compound; symmetry; system; method; result
Sr5Sm2Rh; R-3m; -; r²SCAN; "second-highest principal plasma energy divided by the highest 0.95; solar absorptance of a flat surface 45 %; luminous transmittance in daylight (10 nm film) 45 %; negative of the ratio of the real to the imaginary part of the permittivity at 633 nm 0.44; optical reflectance for 633 nm light 53 %; reflectance difference between polarizations at 633 nm 5 points"
Ru6Mn2N (0001) surface; P-3m1; -; r²SCAN; vacuum work function 5.7 eV
V3Cd2Ba2TlO12; I41/acd; -; r²SCAN; K0 88 GPa
MgNiO2; R-3m; temperature: 300; HSE06; "τ_4ph⁻¹/τ_tot⁻¹ for heat-carrying phonons at T = 300 K (HSE06, Boltzmann equation) 6.2 %; phonon MFP at 50% of cumulative κL at 300 K from the HSE06 Boltzmann transport equation 45.5 nm; κL enhancement of the isotopically pure crystal over natural abundance at 300 K in HSE06 5.5 %"